r²SCAN predicts that the F-43m SiGe host with gallium incorporated at 3.12% of the silicon lattice positions (7.3×10²⁰ cm⁻³) (neutral dopants periodically arranged in the ordered alloy, cell fixed to the undoped r2SCAN one, site point group -43m) (remark: not checked against measurements) has a mean NN distance d<sub>NN</sub> of Ga of 2.416 angstrom, a displacement of the Ga atom from its ideal lattice site of 0.00 angstrom and a mean nearest-neighbour distance at the substitution site in the pristine host of 2.402 angstrom.
rev-vdW-DF2 gives the reaction (Cp)* → cyclo[CCHCHCHCH]* + H* on Si-terminated Mo3Si(110) (remark: not checked against measurements) a reaction energy with each species adsorbed separately of 0.00 eV.
rev-vdW-DF2//r2SCAN+rVV10 predicts that the reaction Hf* + F* + H(Me2amd)(g) → Hf(Me2amd)* + HF(g) (Me2amd = N,N'-dimethylacetamidinate) at a top Hf atom (originally bonded to 6 F) on amorphous HfF<sub>4</sub> model (1.39 nm² supercell) (remark: not checked against measurements; one site of one small amorphous model) has a reaction energy of the ligand's uptake of -0.42 eV.
transition-state theory on optB88-vdW//r2SCAN+rVV10 predicts that the reaction [C2H5S]* + Hf(NMe2)4 → NMe2* + [C2H5S]Hf(NMe2)3 (Hf(NMe2)4 = tetrakis(dimethylamido)hafnium) at a full inhibitor layer of ethanethiol (bound by EtSH → C2H5S* + ½ H2; 6.3 per nm²), less one molecule per cell, on bare Ru(0001) (1.57 nm² cell, gas at 10 Pa) (remark: not checked against measurements; from a constrained structure, not a true saddle; the final products' energy is unknown; with estimated vibrations) has a log10 of the site-normalised net rate (s⁻¹) at 150 °C, parallel reactions not considered of -38.5, a log10 of the site-normalised net rate (s⁻¹) at 250 °C, parallel reactions not considered of -32.5 and a log10 of the site-normalised net rate (s⁻¹) at 350 °C, parallel reactions not considered of -28.3.
ωB97M-V//ωB97X-D3(BJ) predicts that the gas-phase dissociation SnH3Et⁺ (in loosely held pieces) → SnH3⁺ + C2H5 (remark: not checked against measurements) has a dissociation energy at 0 K of 1.74 eV.
r2SCAN+rVV10 gives hexafluorobutadiene adsorbed on bare InP(110) (coverage 0.68 per nm², intact) a length of the shortest adsorbate-to-surface C-In bond of 2.26 angstrom, a length of the shortest adsorbate-to-surface C-P bond of 1.87 angstrom, a largest C-C bond length change, adsorbed minus free molecule of 0.175 angstrom and a largest-magnitude change in C-F bond length on adsorption (signed) of 0.097 angstrom.
optB88-vdW//rev-vdW-DF2 gives BH<sub>3</sub>* + F* -> BH<sub>2</sub>* + HF* on Mo (111) (remark: not checked against measurements) a reaction energy with each species adsorbed separately of 1.37 eV.
r2SCAN+rVV10 predicts that the etch step (*Si)3SiH + F(g) → (*Si)3Si• + HF(g) (F• taking H) on Si(111) with a single hydrogen atom chemisorbed on each first-layer silicon atom (cell area 1.15 nm²) (remark: its k-points omit Γ, so the gap may be too wide) has a slab HOMO energy vs. vacuum before the reaction step of -5.05 eV, a lowest unoccupied level of the slab relative to the vacuum level before reaction of -3.62 eV, a highest occupied energy level of the slab relative to vacuum after the reaction step and removal of any gaseous product of -5.06 eV and an E<sub>LUMO</sub> − E<sub>vac</sub> of the slab (after the step, any gaseous product desorbed) of -3.95 eV.
ωB97M-V//ωB97X-D3(BJ) predicts that the reaction CFClBr(g) + e⁻ → CClBr⁻(g) + F(g) (remark: not checked against measurements) has a thermochemical threshold at 0 K of 2.48 eV.
HSE06 on r2SCAN geometries predicts that a Zn atom (bonded to 4 O at 1.89 to 2.45 Å) in amorphous oxide of Ga and Zn in the atomic ratio 1:2 (quenched structure 1, no defects) (remark: such values missed their lab check; a learned potential made the glass) has a zinc-67 quadrupolar coupling C_Q of 37.9 MHz.
ωB97M-V//r2SCAN+rVV10 gives HfCl4 adsorbed on a full inhibitor layer of acetylacetone (enol) (bound by Hacac + OH* → C5H7O2* + H2O; 3.6 per nm²) on non-crystalline Al<sub>2</sub>O<sub>3</sub> with 7.2 surface OH groups per square nanometer (surface cell area 1.11 nm²) (remark: not checked against measurements; one patch of a glass that a learned potential made; the slab has a lower form) an adsorption energy of the intact molecule, negative when bound of -1.74 eV.
HSE06 on r2SCAN geometries predicts that an In atom (bonded to 5 O at 2.05 to 2.32 Å) in amorphous In-Ga-Zn-O (In:Ga:Zn = 5:1:3) (quenched structure 1, no defects) (remark: such values missed their lab check, which had only other elements; a learned potential made the glass) has a nuclear quadrupole interaction constant C_Q(¹¹⁵In) of 326 MHz.
r2SCAN on r2SCAN+rVV10 geometries predicts that one triplet O2 molecule in borophosphosilicate glass (BPSG) with 3 B and 2 P atoms per 14 Si atoms (Si<sub>28</sub>B<sub>6</sub>P<sub>4</sub>O<sub>75</sub> cell) (site of lowest insertion energy in one supercell, nearest atom of the unperturbed glass 3.01 Å from its center, tightest contact O–O 3.05 Å) (remark: not checked against measurements; the glass is a bond-switching model; the search can miss sites where the gas takes an electron or reacts) has a solution energy E<sub>sol</sub> (gas-phase reference, negative = bound) of -0.09 eV.
GGA-PBEsol gives TiN [Fm-3m] (uniaxial strain ε<sub>zz</sub>, z ⊥ (110), ε<sub>xx</sub> = ε<sub>yy</sub> = ε<sub>xy</sub> = 0) a true tensile stress at 1.2% strain of 6.52 GPa, a true tensile stress at 3% strain of 15.3 GPa and a true tensile stress at 6% strain of 27.5 GPa.
G₀W₀@r2SCAN + r2SCAN relaxation energies predicts that a tungsten atom occupying a silicon lattice site in 4H-SiC (lattice site of multiplicity 2 and Wyckoff letter a, bonded to 4 C, bond lengths averaging 1.88 Å) (remark: spin-orbit coupling matters here, and is left out; less sure for a partly filled d or f shell; the host's gap may be too narrow; not converged with the cell's size; not checked against measurements) has a (2+/+) double donor level above the valence band of 1.19 eV.
DD-r2SCAN gives a phosphorus atom occupying an oxygen lattice site in InGaZnO<sub>4</sub> [P2/m] (ordered cation arrangement, at the O site with 3 In and 1 Zn nearest neighbours, mean distance 2.12 Å, net magnetization 0 μB in charge state +7 and 1 μB in charge state +6, metastable structure in charge state +6) (remark: it has rearranged away from the named sites; one charge is never the lowest (negative U); an unsure charge correction) a ΔQ (+7/+6) of 5.34 amu^½ Å and a maximum atomic displacement between charge states +7 and +6 of 0.42 angstrom.